DFT results

At the DFT (r2SCAN) level, Ge-site Mn in zinc-blende Ge0.5Si0.5 (F-43m) shows a μ_Mn in the PAW sphere at defect charge state q = -1 of 3.60 μ_B and a μ_Mn in the PAW sphere at defect charge state q = -2 of 3.79 μ_B. At the DFT (r2SCAN) level, an interstitial Mn atom in rutile titanium dioxide (P42/mnm) (remark: a lower state may be missing) shows a μ_Mn in the PAW sphere at defect charge state q = +4 of 2.73 μ_B and a μ_Mn in the PAW sphere at defect charge state q = +2 of 3.22 μ_B.